{"compound": "(La, Ga) co-substituted perovskite BaTiO₃ (4 La on Ba sites and 4 Ga on Ti sites per 8 formula units)", "system": "Cc (No. 9), one stress-free SQS cell, pseudocubic setting with a ≤ b ≤ c", "method": "PBEsol on r2SCAN+rVV10 geometries", "remark": "not checked against measurements", "mean Born effective charge of Ti along a [e]": 6.24, "mean Born effective charge of Ti along b [e]": 6.24, "mean Born effective charge of Ti along c [e]": 6.16, "mean Born effective charge of Ga along a [e]": 3.76, "mean Born effective charge of Ga along b [e]": 3.76, "mean Born effective charge of Ga along c [e]": 3.75}